According to HSE06, the (100) surface of HfTi4MoN6 [C2/m] (13.6 Å film) has a density of states within about 0.2 eV of the Fermi level of 0.219 states/eV per atom.
At the PBEsol level, a (100) slab of tetragonal AlMn2Si [I4/mmm] (7.5 Å film) shows a work function of 4.6 eV.